| Compound | Case | Theory | Remark | ΔV_vac relative to the unmodified surface, referenced to the bulk-like potential in the slab interior [eV] |
|---|---|---|---|---|
| Si(110), with one H on each top Si atom, after replacing 9.6 H per nm² by Cl | 1.25 nm² cell | HSE06//r2SCAN+rVV10 | r2SCAN+rVV10 missed its lab check on level shifts | 1.33 |
| m-HfO2(-111), clean before modification, with 6.9 O nm⁻² converted to 2 F each | 1.31 nm² surface cell | rev-vdW-DF2//r2SCAN+rVV10 | - | 2.43 |